Computed values

According to r2SCAN, Mg₂NbN₃ (space group Cmc2₁, #36) has a density of 3.86 g/cm³, an energy above competing phases of 44 meV/atom and a cohesive energy of 5.23 eV/atom.

According to PBE, CsAu3Se2 (space group P-3m1) has a density of 7.05 g/cm³, an energy above competing phases of -39 meV/atom and a cohesive energy of 3.01 eV/atom.